{"compound": "zinc-blende SiGe", "space_group": "F-43m", "system": "interstitial Fe, an ordered alloy, charge 0, spin 1, about Td symmetry, nucleus: Si with 4 Ge at 2.40 Å, 8.2 Å from the atom with the most spin, mean of 24 alike", "method": "HSE06", "remark": "the isotropic part lacks core polarization", "smallest-magnitude principal value of the ²⁹Si hyperfine tensor [MHz]": 0.90, "intermediate-magnitude principal value of the ²⁹Si hyperfine tensor [MHz]": 1.04, "²⁹Si A-tensor eigenvalue of greatest magnitude [MHz]": 1.12}